Calculated properties

DFT-r2SCAN gives N at a vacancy trap on the V sublattice of vanadium disilicide in P6222, No. 180 (nitrogen with 4 Si in its first coordination shell) a smallest ħω of the three localized N modes in a rigid host lattice of 44 meV, an energy quantum of the second-highest of the three localised nitrogen vibrations with the host held fixed of 54 meV and a highest vibrational mode energy ħω of N (host atoms fixed) of 77 meV.
DFT-r2SCAN predicts that N interstitial migration in tungsten silicide in I4/mmm, No. 139 (at the highest-energy saddle point for 3D diffusion, N coordinated by 3 Si) has a lower N vibrational frequency ħω normal to the jump path in a rigid host lattice of 42 meV and a higher N vibrational frequency ħω normal to the jump path in a rigid host lattice of 99 meV.